DFT results

When water-induced Ge–Ge bond scission in the GeH₂(GeH₃)-GeH₃ cluster model of germanium in aqueous solution (direct reaction in pure water with 3 more waters included explicitly, no intermediate adduct) is calculated with ωB97M-V/SMD//B3LYP-D4 (remark: this method missed its lab check), the free energy of the pre-reaction complex with respect to the isolated reactants at 25 °C is 20.1 kJ/mol, the free energy at 25 °C of the bond-cleaved intermediate with a new group on the centre, relative to the isolated reactants is 154.5 kJ/mol and the Gibbs free energy of the product complex relative to the separated reactants at 25 °C is 36.3 kJ/mol. We ran PBE0-D3(BJ)/SMD//B3LYP-D4 on the aqueous cleavage of the Si-N bond of Si(NH2)3-NHCH3 (a cluster model of SiCN) by acid hydrolysis with H3O⁺ (3 further explicit waters, etchant at 1 mol/L, associative path) (remark: this method missed its lab check) and found that its free energy of the pre-reaction complex with respect to the isolated reactants at 25 °C is -43.1 kJ/mol, its ΔG‡(TS1) vs. separated reactants (Si–O formation, 25 °C) is -12.8 kJ/mol, its ΔG of the first intermediate (adduct) vs. separated reactants at 25 °C is -27.1 kJ/mol, its free energy of the second transition state (3 hydrogen transfers) with respect to the isolated reactants at 25 °C is -20.8 kJ/mol, its free energy of intermediate 2 (an adduct) with respect to the isolated reactants at 25 °C is -97.4 kJ/mol and its free energy at 25 °C of the third activated complex (cleavage of the Si-N bond) with the separated reactants taken as zero is -56.7 kJ/mol.